Computed values

When the gas-phase dissociation AlCl2(dmae) → AlCl2 + dmae (dmae: 2-dimethylaminoethoxo) is calculated with ωB97M-V//ωB97X-D3(BJ) (remark: not checked against measurements), the bond cleavage energy at 0 K is 6.20 eV.

We ran HSE06 ΔSCF on a Ge atom (bonded to 4 Ge at 2.39 to 2.43 Å; 2.0 Å into the Ge from the interface) in a stack of Ge(111) with an overlayer of GeO2 (remark: atoms' shifts narrowly missed their lab check; one small model of the interface) and found that its Ge 2p BE shift (reference: mean Ge⁰ peak position inside the Ge layer) is -0.27 eV.

We ran HSE06 on r2SCAN geometries on an In atom (bonded to 5 O; 3.37 Å from the defect) at interstitial H (charge +1; as a hydroxyl; nearest metals Zn at 2.4 Å, In at 2.6 Å, In at 2.7 Å, Ga at 2.9 Å and In at 3.4 Å) in low-density a-InGaZnO4 (ρ = 5.53 g/cm³) (remark: such values missed their lab check, which had only other elements; a learned potential made the glass; includes a lasting rearrangement of the glass) and found that its ¹¹⁵In NQCC (C_Q) is 185 MHz.

We ran r2SCAN+rVV10 on the removal of one surface atom as SiCl4(g) on Si0.5Ge0.5(100)-(2×1) with one H per dimer atom, at an adsorbed HCl amount of 3.3 nm⁻² (1.23 nm² cell) (remark: not checked against measurements; a rebuilt layer, which a real surface needn't reach; an upper bound; one random arrangement of the alloy) and found that its energy required for removal at the least strongly held site found, any ligands being taken from the surface is 0.52 eV.